- methylated amorphous SiO2 with 2.8 Si-CH3/nm² and 1.4 OH/nm² (model of SiOCH), TiI4 adsorbed on a full inhibitor layer of (dimethylamino)trimethylsilane (bound by SiMe3(NMe2) + H* → SiC3H9* + C2H7N; 0.7 per nm²), cell footprint 1.45 nm²: r2SCAN+rVV10 (remark: not checked against measurements; one patch of a glass that a learned potential made; the slab may have a lower form) molecular adsorption energy (negative if bound) -0.60 eV
- pristine (100) surface of TiN, Mo(CO)6 adsorbed on a full inhibitor layer of 1,3-dimethylimidazol-2-ylidene (bound by IMe → C5H7N2* + ½ H2; 3.4 per nm²), cell footprint 1.78 nm²: r2SCAN+rVV10 (remark: not checked against measurements; its electronic state is in doubt; the adsorbed precursor is ionized, so this holds only at about one per cell) molecular adsorption energy (negative if bound) -0.85 eV
- aminated (001) surface of monoclinic HfO2 with bridging NH2 and OH densities of 3.8 and 3.8 nm⁻², respectively, HfCl4 adsorbed on a full inhibitor layer of aniline (bound by aniline + NH2* → C6H6N* + NH3; 3.8 per nm²), less one molecule per cell,, cell footprint 1.06 nm²: rev-vdW-DF2//r2SCAN+rVV10 (remark: not checked against measurements; the slab has a lower form) molecular adsorption energy (negative if bound) -1.48 eV